crystal	symmetry	method	result
Sb₂SiS₄	R3̄m, #166	HSE06+D3	theoretical bandgap 0.42 eV
ZnIn₄P₄S	R3m, #160	r²SCAN	net magnetic moment μ 0.00 μB per atom